First-principles data

| compound | symmetry | case | theory | result |
|---|---|---|---|---|
| Pd1 Pt3 | Cmmm | in the Pt3Cu lattice | PBEsol+DMFT | largest lasting moment of a d shell in the paramagnet 0.095 μB; largest instantaneous moment of a d shell 0.754 μB; mass enhancement of the quasiparticles 1.042 |
| NiZnSi | P42/mmc | - | PBEsol+DMFT | largest lasting moment of a d shell in the paramagnet 0.028 μB; largest instantaneous moment of a d shell 0.928 μB; mass enhancement of the quasiparticles 1.094 |
| As1 Nb1 | I41md | - | PBEsol+DMFT | largest lasting moment of a d shell in the paramagnet 0.026 μB; largest instantaneous moment of a d shell 1.732 μB; mass enhancement of the quasiparticles 1.095 |
| Co4 Pd1 Pt1 | P2/m | in the MnCo4Pd lattice | PBEsol+DMFT | largest lasting moment of a d shell in the paramagnet 1.166 μB; largest instantaneous moment of a d shell 1.750 μB; mass enhancement of the quasiparticles 2.830 |
| Ag2 Ru5 | I4/mmm | in the Ag2Cu5 lattice | PBEsol+DMFT | largest lasting moment of a d shell in the paramagnet 0.162 μB; largest instantaneous moment of a d shell 1.576 μB; mass enhancement of the quasiparticles 1.209 |
| Zr2TiAu | P4/mmm | - | PBEsol+DMFT | largest lasting moment of a d shell in the paramagnet 0.088 μB; largest instantaneous moment of a d shell 1.639 μB; mass enhancement of the quasiparticles 1.044 |
| Ni4 Pt1 Zr1 | F-43m | - | PBEsol+DMFT | largest lasting moment of a d shell in the paramagnet 0.163 μB; largest instantaneous moment of a d shell 1.027 μB; mass enhancement of the quasiparticles 1.568 |
| Ta7 Ti1 | P4/mmm | - | PBEsol+DMFT | largest lasting moment of a d shell in the paramagnet 0.289 μB; largest instantaneous moment of a d shell 1.631 μB; mass enhancement of the quasiparticles 1.054 |
| Mo1 Pd3 | Pmmn | - | PBEsol+DMFT | largest lasting moment of a d shell in the paramagnet 0.312 μB; largest instantaneous moment of a d shell 1.884 μB; mass enhancement of the quasiparticles 1.199 |
| Bi1 Co1 Te1 | Pmn21 | - | PBEsol+DMFT | largest lasting moment of a d shell in the paramagnet 0.150 μB; largest instantaneous moment of a d shell 1.360 μB; mass enhancement of the quasiparticles 1.365 |
| Cu5 Fe4 | I4/mmm | - | PBEsol+DMFT | largest lasting moment of a d shell in the paramagnet 1.988 μB; largest instantaneous moment of a d shell 2.433 μB |
| NbPtCu4 | F-43m | -1.6% biaxial strain in the (110) plane | PBEsol+DMFT | largest lasting moment of a d shell in the paramagnet 0.137 μB; largest instantaneous moment of a d shell 1.774 μB; mass enhancement of the quasiparticles 1.055 |
| antiperovskite Co3InN | - | - | PBEsol+DMFT | largest lasting moment of a d shell in the paramagnet 0.546 μB; largest instantaneous moment of a d shell 1.495 μB; mass enhancement of the quasiparticles 2.134 |
| F6 Rb3 Rh1 | R-3 | - | PBEsol+DMFT | largest lasting moment of a d shell in the paramagnet 0.041 μB; largest instantaneous moment of a d shell 0.792 μB |
| S1 Ti1 | P-6m2 | - | PBEsol+DMFT | largest lasting moment of a d shell in the paramagnet 0.027 μB; largest instantaneous moment of a d shell 1.575 μB; mass enhancement of the quasiparticles 1.241 |
| Mn6 N1 | P-31m | +1.6% biaxial strain in (0001), no Poisson relaxation | PBEsol+DMFT | largest lasting moment of a d shell in the paramagnet 0.722 μB; largest instantaneous moment of a d shell 2.228 μB; mass enhancement of the quasiparticles 1.930 |